DFT results

| compound | symmetry | method | result |
|---|---|---|---|
| RbPO3 (rubidium polyphosphate) | Immm | DFT-r2SCAN | theoretical VBM–CBM gap 5.58 eV |
| Mg3 P4 W1 | P-1 | r²SCAN+rVV10 | heat of formation -0.55 eV/atom |
| B1 Pd1 Sc1 | Cmmm | DFT-r2SCAN | B0 160 GPa |
| Mg7 S24 Sc5 Ti6 | P-3m1 | DFT-r2SCAN | average volume per atom 20.6 Å^3/atom |